| Compound | Case | Theory | Remark | Quadrupole coupling eQVzz/h of ⁶⁹Ga [MHz] | Net spin on the atom (in its Voronoi cell) [electrons] |
|---|---|---|---|---|---|
| wurtzite GaN | defect pair of a substitutional Zn impurity at the Ga site and a substitutional Zn impurity at the Ga site, charge 0, spin 1, about Cs symmetry, nucleus: Ga with 4 N at 1.92 to 1.96 Å, 3.83 Å from the atom with the most spin | PBEsol on HSE06 geometries | probably depends on the cell's size | -9.72 | 0.002 |